DFT results

Pd8SbP2 (C2/m), (100) surface, 3.5 Å film
functional: HSEsol
electronic DOS in a window of about ±0.2 eV centered on the Fermi energy: 0.513 states/eV per atom